Q: What does rev-vdW-DF2 give for Al(N(CH3)2)(iPr-amd) adsorbed on Al/Cu-terminated θ-CuAl2(101) (iPr-amd: N,N'-diisopropylacetamidinate)?
A: The net Bader charge of the adsorbate is 0.36 e, the adsorbate-induced work function change, one adsorbate per 1.88 nm² is -1.13 eV and the maximum harmonic vibrational wavenumber of the adsorbate is 3073 cm⁻¹.

Q: What does rev-vdW-DF2 give for HCOO on Cp-precovered Mo(321) (2.4 Cp/nm²) (supercell area of 1.67 nm²) (remark: the layer has a lower arrangement that the search missed)?
A: The net Bader charge of the adsorbate is -1.39 e, the adsorption-induced work function shift Δφ is 0.05 eV and the maximum harmonic vibrational wavenumber of the adsorbate is 2952 cm⁻¹.

Task: estimate the rev-vdW-DF2 result for Ir(C2H4)2Cp adsorbed on Ir(211) precovered with 5.5 H per nm² (supercell area of 1.82 nm²).
Answer: net Bader charge of the adsorbate -0.21 e and adsorption-induced work function shift Δφ -0.96 eV

Task: estimate the rev-vdW-DF2 result for CHOH adsorbed on Ru(0001) precovered with 2.9 PF3 per nm² (1.02 nm² cell) (remark: an adsorbed state may be short-lived).
Answer: net Bader charge of the adsorbate -0.32 e, adsorption-induced work function shift Δφ -0.27 eV and maximum harmonic vibrational wavenumber of the adsorbate 3493 cm⁻¹